| Formula | Functional | Theoretical minimum direct band gap [eV] |
|---|---|---|
| orthorhombic FeTe2 | OFR2 | 0.79 |